Computed values

crystal & space group & method & volume [Å^3/atom] \\
\hline
CuInCl4 & P2/m & PET-OMAD-S+D3(BJ) (machine-learned potential) & 21.1 \\
CoGa$_4$Th & Cmcm & r2SCAN meta-GGA & 17.6 \\
K$_3$NaS$_2$ & Fd-3m & DFT-LDA & 28.0 \\
AgCuGaNi & F-43m & DFT (PBE) & 13.8 \\